DFT results

Cu2ZnSiSe4 [I-42m] | GGA-PBEsol | crystal density 5.371 g/cc | average nearest-neighbour interatomic distance 2.349 Å | lattice constant a 5.498 Å | lattice constant c 10.97 Å | average nearest-neighbor distance at the 4-coordinate Zn site 2.466 Å; vs lab value: Cu2ZnSiSe4 (orthorhombic, Pmn21): density 5.22 g/cm³
Zn2Si2Sb3As [C2] | r2SCAN meta-GGA | crystal density 5.033 g/cc | average nearest-neighbour interatomic distance 2.487 Å | lattice constant a 13.05 Å | b 5.965 Å | lattice constant c 5.939 Å | lattice angle β of the conventional cell 116.5 degrees
RbNaCdSnS4 [I-4] | HSE06 hybrid DFT | crystal density 3.460 g/cc | average nearest-neighbour interatomic distance 2.584 Å | lattice constant a 7.049 Å | lattice constant c 9.036 Å | average nearest-neighbor distance at the 4-coordinate Rb site 3.291 Å
PdCuGa4 [P4/mmm] | r2SCAN meta-GGA | crystal density 7.495 g/cc | average nearest-neighbour interatomic distance 2.506 Å | lattice constant a 4.133 Å | lattice constant c 5.823 Å | average nearest-neighbor distance at the 8-coordinate Pd site 2.560 Å
HZO (HfZrO4) [I4_1/a] | r2SCAN meta-GGA | crystal density 8.301 g/cc | average nearest-neighbour interatomic distance 2.052 Å | lattice constant a 5.066 Å | lattice constant c 10.40 Å | average distance between Hf and its 4 nearest neighbours 2.046 Å | average distance between Zr and its 4 nearest neighbours 2.082 Å
SrGa3 [R-3m] | r2SCAN meta-GGA | crystal density 5.236 g/cc | average nearest-neighbour interatomic distance 2.779 Å | lattice constant a 4.278 Å | lattice constant c 17.82 Å | average nearest-neighbor distance at the 6-coordinate Ga site 2.785 Å
La4Pt2Cu5Ag [Fmm2] | r2SCAN meta-GGA | crystal density 8.733 g/cc | average nearest-neighbour interatomic distance 2.687 Å | lattice constant a 7.794 Å | b 8.585 Å | lattice constant c 15.59 Å | average distance between Cu and its 3 nearest neighbours 2.497 Å
TaRuNiCu [Pmmm] | r2SCAN meta-GGA | crystal density 12.74 g/cc | average nearest-neighbour interatomic distance 2.580 Å | lattice constant a 3.501 Å | b 3.790 Å | lattice constant c 3.972 Å | average nearest-neighbor distance at the 12-coordinate Ni site 2.657 Å
MnFeCo6B4 [Amm2] | r2SCAN meta-GGA | crystal density 7.973 g/cc | average nearest-neighbour interatomic distance 2.113 Å | lattice constant a 4.164 Å | b 7.190 Å | lattice constant c 7.062 Å | average distance between Mn and its 15 nearest neighbours 2.480 Å
Rb3K3Hg3Te2Se [Imm2] | r2SCAN meta-GGA | crystal density 4.994 g/cc | average nearest-neighbour interatomic distance 3.528 Å | lattice constant a 5.879 Å | b 17.68 Å | lattice constant c 8.378 Å | average distance between Te and its 8 nearest neighbours 3.675 Å
HfZrIn [P4/nmm] | r2SCAN meta-GGA | crystal density 9.206 g/cc | average nearest-neighbour interatomic distance 2.993 Å | lattice constant a 4.210 Å | lattice constant c 7.826 Å | average nearest-neighbor distance at the 9-coordinate In site 3.029 Å
Ca2CdZnO4 [I-42m] | GGA-PBEsol | crystal density 4.414 g/cc | average nearest-neighbour interatomic distance 2.074 Å | lattice constant a 5.214 Å | lattice constant c 8.910 Å | average nearest-neighbor distance at the 4-coordinate Ca site 2.215 Å